Computed values

- the reaction MoO2Br2* → MoOBr2* + O* on Mo(110) precovered with 5.3 H per nm², 1.12 nm² cell: rev-vdW-DF2 (remark: this method missed its lab check on clean surfaces' barriers; it may split as it lands; the barrier may be too high, as the path starts above the reactants' lowest state) activation barrier from the adsorbed reactant 0.63 eV
- bond-breaking step H2O* → OH* + H* on oxygen-precovered ruthenium (0001), 7.9 O nm⁻², surface cell area 1.02 nm²: RPBE//rev-vdW-DF2 activation barrier from the adsorbed reactant 1.15 eV, reverse activation barrier from the separately adsorbed products 0.44 eV, energy of the transition state relative to the gas-phase reactant 0.88 eV, energy of the transition state less that on the clean surface, both relative to the gas 0.17 eV